First-principles data

[SevenNet-0+D3(BJ) (machine-learned potential)] SbTaF8 (space group P2/m): V/N = 14.8 Å^3/atom
[B3LYP] beta-silicon carbide, [001], [110] shear strain component = +3.6%: computed E_g = 2.80 eV; vs measured: unstrained SiC (β (cubic, diamond-type), F-43m): band gap = 2.2 eV
[PET-OMat-S (machine-learned potential)] PbNi3S4 (space group Pmmm): E_f = -0.26 eV atom⁻¹
[DFT (LDA)] InAlAsSb (space group #156), -1% [112̄0] uniaxial strain: V/N = 27.7 Å^3/atom